{"formula": "NiSi2", "sg": "Fm-3m", "case": "Bi on Si's site", "xc": "DFT-r2SCAN", "Bader charge of Bi [e]": 0.33, "magnetic moment of Bi [μB]": 0, "relaxation volume [Å³]": 19.2, "shortest Bi-Ni distance [Å]": 2.53, "shortest Bi-Si distance [Å]": 2.83}